Formula  Space group  Functional  Result  expt.
chalcopyrite MgSiN2  I-42d  DFT-r2SCAN  largest Pockels coefficient 0.96 pm/V; largest n3r 7.90 pm/V; largest n3r over the permittivity along the field 0.79 pm/V  -
Zn3TeO6  R3  DFT-r2SCAN  largest Pockels coefficient 1.37 pm/V; largest n3r 12.1 pm/V; largest n3r over the permittivity along the field 0.81 pm/V  -
Mg2ZnSeS2  Cmc21  DFT-r2SCAN  largest Pockels coefficient 0.38 pm/V; largest n3r 3.56 pm/V; largest n3r over the permittivity along the field 0.50 pm/V  -
Ga5O7(OH)  P63mc  DFT-r2SCAN  largest Pockels coefficient 0.73 pm/V; largest n3r 5.11 pm/V; largest n3r over the permittivity along the field 0.41 pm/V  -
Ca2AlRhO5  Cmc21  DFT-r2SCAN  largest Pockels coefficient 1.71 pm/V; largest n3r 13.8 pm/V; largest n3r over the permittivity along the field 1.11 pm/V  -
HgCd2S3  Cmc21  r2SCAN and r2SCAN+rVV10  largest Pockels coefficient 6.94 pm/V; largest n3r 112 pm/V; largest n3r over the permittivity along the field 9.20 pm/V  -
SrAs2O4  C2  r2SCAN and r2SCAN+rVV10  largest Pockels coefficient 4.34 pm/V; largest n3r 27.9 pm/V; largest n3r over the permittivity along the field 2.87 pm/V  -
half-Heusler HfCoBi  -  DFT-r2SCAN  largest Pockels coefficient 0.51 pm/V; largest n3r 39.8 pm/V; largest n3r over the permittivity along the field 1.50 pm/V; refractive index 4.267  -
Sm3GaO6  Cmc21  DFT-r2SCAN  largest Pockels coefficient 1.98 pm/V; largest n3r 16.1 pm/V; largest n3r over the permittivity along the field 1.19 pm/V  -
SrAg2SnSe2S2  C2  r2SCAN and r2SCAN+rVV10  largest Pockels coefficient 4.31 pm/V; largest n3r 82.8 pm/V; largest n3r over the permittivity along the field 5.32 pm/V  -
zinc-blende GaAs  F-43m  DFT-r2SCAN  largest Pockels coefficient 2.66 pm/V; largest n3r 106 pm/V; largest n3r over the permittivity along the field 7.77 pm/V; refractive index 3.41  refractive index 3.3 (below the gap)
CuNbO3  P21/c  DFT-r2SCAN  largest Pockels coefficient 0.00 pm/V; largest n3r 0.00 pm/V; largest n3r over the permittivity along the field 0.00 pm/V  -
Cu2ZnSiSe2S2  C2  DFT-r2SCAN  largest Pockels coefficient 1.33 pm/V; largest n3r 27.8 pm/V; largest n3r over the permittivity along the field 2.77 pm/V  -
rhombohedral Ca3SiO5  -  DFT-r2SCAN  largest Pockels coefficient 1.86 pm/V; largest n3r 9.89 pm/V; largest n3r over the permittivity along the field 0.91 pm/V  -
SrCaLaSbO6  Pc  DFT-r2SCAN  largest Pockels coefficient 2.97 pm/V; largest n3r 22.0 pm/V; largest n3r over the permittivity along the field 1.33 pm/V  -
Ag3AuS2  R32  DFT-r2SCAN  largest Pockels coefficient 10.0 pm/V; largest n3r 193 pm/V; largest n3r over the permittivity along the field 13.8 pm/V  -